DFT results

[LDA] TiPtSe2Te2 (space group Cm) (remark: doubtful: it includes the strain energy of another functional's geometry): E_f = -0.66 eV per atom
[PBEsol] V2NbN3 (space group P-62m): E_f = -1.25 eV per atom
[r²SCAN] BaSnGe2 (space group Cmcm) (remark: doubtful: it includes the strain energy of another functional's geometry): E_f = -0.35 eV per atom
[MACE-MPA-0 (machine-learned potential)] CsRbPtCl6 (space group F-43m): E_f = -1.38 eV per atom
[LDA] ordered Hf0.5Ti0.5Ge (space group Amm2) (remark: doubtful: it includes the strain energy of another functional's geometry): E_f = -0.54 eV per atom
[PBE+D4] InGaSe3 (space group R3m), freestanding sheet, 1 layer thick: E_f = -0.45 eV per atom
[rSCAN] 2H-gallium arsenide (remark: doubtful: it includes the strain energy of another functional's geometry): E_f = -0.45 eV per atom; vs lab value: GaAs (F-43m): formation enthalpy -17 kcal/mol (298 K)
[r²SCAN] ZnCdSnO4 (space group Pmc21): E_f = -1.58 eV per atom